First-principles data

Crystal, Space group, System, Method, Result
4H-SiC, P63mc, "interstitial Ta, 4H polytype, charge +2, spin 1/2, about Cs symmetry, nucleus: C with 4 Si at 1.77 to 1.90 Å, 4.09 Å from the atom with the most spin, mean of 2 alike", HSE06 hybrid DFT, isotropic ¹³C hyperfine coupling a 10.7 MHz; axial ¹³C hyperfine coupling b (A∥ = a + 2b) 1.37 MHz; net spin on the atom (in its Voronoi cell) 0.010 electrons; net s spin on the atom (in its PAW sphere) 0.002 electrons; net p spin on the atom (in its PAW sphere) 0.006 electrons
cubic diamond (C), -, "C-Si pair (C_i–Si_C), charge +1, spin 1/2, about Cs symmetry, nucleus: C with 4 C at 1.36 to 1.54 Å, 2.31 Å from the atom with the most spin", DD-PBE0 on HSE06 geometries, isotropic ¹³C hyperfine coupling a 34.6 MHz; axial ¹³C hyperfine coupling b (A∥ = a + 2b) 3.28 MHz; net spin on the atom (in its Voronoi cell) 0.021 electrons